At the HSE06 on r²SCAN geometries level, Se replacing Ge at the 90° Lomer dislocation in germanium (Ge) (Fd-3m, #227) (Burgers vector 1/2⟨110⟩, line along ⟨110⟩, glide plane (001), core structure: 5/7 ring, one defect per 16.1 Å of line) (remark: the same calculation in r2SCAN missed its lab check in Si; may be much too strong, as the cell's other dislocations add to the shear; an electronic state is unsure; the crystal between the cell's cores is strongly sheared) shows a binding energy to the dislocation (positive if they attract, Fermi level 0.05 eV above the valence band) of 0.73 eV and a binding energy to the dislocation (positive if they attract, Fermi level 0.14 eV above the valence band) of 0.73 eV. According to HSE06 on r²SCAN geometries, Be_Ga substitutional defect at a 90° Shockley partial with Sb core in gallium antimonide (GaSb) (F-43m, #216) (Burgers vector 1/6⟨112⟩, line along ⟨110⟩, glide plane (111), core structure: glide set, with the double-period reconstruction, one defect per 17.3 Å of line) (remark: the same calculation in r2SCAN missed its lab check in Si; includes the potential of a charged line, which depends on the cell; an electronic state is unsure) has a binding energy to the dislocation (positive if they attract, Fermi level 0.1 eV above the valence band) of 0.33 eV and a binding energy to the dislocation (positive if they attract, Fermi level 0.58 eV above the valence band) of 0.33 eV.